Computed values

Zr2ZnN (space group P63/mmc), neutral vacancy on the N sublattice by r2SCAN meta-GGA => change of the net moment by a vacancy 0.00 μB
TiSnO4 (space group Cmmm), neutral vacancy on the Sn sublattice by r2SCAN meta-GGA => change of the net moment by a vacancy 0.00 μB